Computed values

| Compound | Symmetry | Functional | Result |
|---|---|---|---|
| Ru2MnScC | P4/mmm | r²SCAN | resistivity times mean free path along worst axis 19.9 ×10⁻¹⁶ Ω m² |
| Tl3Er5 | I4/mcm | r²SCAN | energy of formation -0.41 eV per atom |
| Al2SeS2 | I41md | r2SCAN+rVV10 | energy of formation -1.15 eV per atom |
| CsMgAlF6 | Imma | r²SCAN | volume 14.1 Å³ per atom |
| Ni12SiAs3 | P4/mmm | r²SCAN | magnetisation 0.059 T; spin polarisation at Fermi level 16 % |
| Na2CuPt2O6 | C2/m | r²SCAN | sizes of spin moments (with spin-orbit coupling, Cu) 0.66 μB |
| CsNaTe | P4/nmm | GW (G0W0@r2SCAN) | calculated band gap 3.85 eV |
| VMnNiPt | Pmmm | r²SCAN | elastic constant (C11) 244 GPa; elastic constant (C12) 141 GPa; elastic constant (C13) 137 GPa; elastic constant (C22) 248 GPa; elastic constant (C23) 130 GPa; elastic constant (C33) 318 GPa |